First-principles data

[DFT (LDA)] rhombohedral CrBr3, ultrathin sheet, 1 layer: ionization potential = 6.28 eV
[DFT (PBEsol)] SiO2 (C222_1, No. 20), (110) slab, 4.3 Å film: surface energy = 0.55 J/m² [measured: SiO2 (phase not stated): mean surface energy = 0.287 J/m²]
[PBEsol+D3] BeCd4Se2Te3 (Cm, No. 8), (010) slab, 4.3 Å film: electron affinity = 3.30 eV
[DFT (PBE)] rutile TiO2: mean electronic relative permittivity = 7.924, long-wavelength refractive index (mean over directions) = 2.815 [measured: electronic permittivity = 7 (rutile), refractive index = 2.616 (rutile, at 589 nm, lower of two principal indices)]
[r²SCAN+D3(BJ)] HfSSe (P-3m1, No. 164), phosphorus substituting for sulfur (PS), 1 in 8: lattice constant a = 3.683 Å, lattice constant c = 11.93 Å, mean distance from the doped site to its 3 nearest neighbours = 2.533 Å, change in volume per atom = -1.171 %
[hybrid DFT (HSE06)] InScNP (R3m), (11-20) surface, 7.5 Å film: electron affinity = 3.27 eV
[DFT (PBEsol)] rock-salt CsBr, neutral bromine vacancy defect (VBr), 32-atom cell: mean outward shift of the defect site's first shell of neighbours = 0.024 Å, largest shift of a host atom = 0.024 Å
[DFT (PBEsol)] Zr4AuP (P4/mcc, No. 124): lowest optical phonon at the zone centre (negative if imaginary) = 85.30 cm⁻¹
[DFT (PBEsol)] CdHgZnSe3 (P3m1, No. 156), (11-20) slab, 8.4 Å film: mean distance to the nearest neighbour = 2.502 Å, distance between the film's outermost nuclei = 7.075 Å, shortest distance between two atoms = 2.387 Å
[DFT (PBE)] Mg5CdO6 (C2/m, No. 12), (100) slab, 4.6 Å film: surface energy = 2.31 J/m²
[DFT (PBE)] TaW2 (Fmmm, No. 69), (100) slab, 4.8 Å film (remark: doubtful: the cells may differ in a second way, such as a distortion that only some of them made, so their differences needn't come from the stated change): work function = 3.99 eV
[DFT (LDA)] InAlN2 (P3m1, No. 156), (11-20) slab, 10.0 Å film (remark: doubtful: it includes the strain energy of another functional's geometry): surface energy = 1.66 J/m²
[DFT (PBE)] YB6 (Pm-3m), (111) surface, 4.7 Å film: mean distance to the nearest neighbour = 1.791 Å, distance between the film's outermost nuclei = 3.144 Å, shortest distance between two atoms = 1.623 Å
[DFT (PBE)] FeB-type TiSi, (100) slab, 13.1 Å film: surface energy = 2.33 J/m²
[DFT (PBEsol)] GaAl4As3Sb2 (R3m, No. 160), (11-20) slab, 6.2 Å film: electron affinity = 5.04 eV
[PBE+D3(BJ)] YTaBr7Cl (P1, No. 1): volume = 32.1 Å³ per atom